crystal & case & functional & remark & result \\
\hline
amorphous TiO$_2$ surface bearing 4.1 OH groups per nm² & reaction MoO2Br2 → MoO2Br* + Br*, 1.46 nm² slab cell, gas phase at 10 Pa & transition-state theory on r2SCAN+rVV10 & this method missed its lab check on sticking probabilities; one patch of a glass that a learned potential made; the saddle may be that of another motion; with estimated vibrations & log10 of the prefactor of the reaction from the adsorbed state in s⁻¹ at 250 °C 13.3; base-10 logarithm of the unimolecular rate constant from the adsorbed state in s⁻¹ at 250 °C 10.1 \\
*Mo(PF$_2$) → *Mo + *PF$_2$ on Mo(110) & - & rev-vdW-DF2 & the saddle has no imaginary mode on a rigid slab & stretched Mo-P bond length in the TS geometry (bond breaking) 2.61 Å; net Bader charge of the adsorbate at the transition state -0.62 e; ZPE correction to the forward barrier -0.01 eV \\